First-principles data

1. orthorhombic lanthanum yttrium oxide, (001) face, 5.8 Å slab: HISS IP 6.6 eV
2. MgAu2AgAl2 (P-3m1), (10-10) surface, 15.5 Å film: DFT-r2SCAN average distance from each atom to its closest neighbor 2.648 angstrom, slab thickness between the outermost nuclei 14.15 angstrom, shortest interatomic distance d_min 2.519 angstrom